Computed values

HSE gives the Au_Ga defect in ZB GaAs (charge +1, spin 3/2, about C3v symmetry, nucleus: As with 3 Ga at 2.46 to 2.47 Å and 1 Au at 2.53 Å, 2.53 Å from the atom with the most spin) (remark: the ground state is unsure; the isotropic part lacks core polarization; in a test radical the isotropic part was over 25% off the all-electron value) a smallest-magnitude principal value of the ⁷⁵As hyperfine tensor of 4.14 MHz, a ⁷⁵As hyperfine principal component A2 (ordered by magnitude) of 4.14 MHz and an arsenic-75 hyperfine tensor eigenvalue with the largest absolute value of 111 MHz.